## In0.3125Ga0.6875As/In0.625Al0.375As0.5P0.5 on InP(001)
HSE06 + SOC results
conduction band step from In0.3125Ga0.6875As to In0.625Al0.375As0.5P0.5: 0.541 eV
valence band step from In0.625Al0.375As0.5P0.5 to In0.3125Ga0.6875As: 0.451 eV
computed E_g(In0.3125Ga0.6875As): 0.589 eV
computed E_g(In0.625Al0.375As0.5P0.5): 1.581 eV

## In0.5Ga0.5As/In0.5625Al0.4375As on InP(001)
HSE06 + SOC results
conduction band step from In0.5Ga0.5As to In0.5625Al0.4375As: 0.408 eV
valence band step from In0.5625Al0.4375As to In0.5Ga0.5As: 0.233 eV
computed E_g(In0.5Ga0.5As): 0.652 eV
computed E_g(In0.5625Al0.4375As): 1.293 eV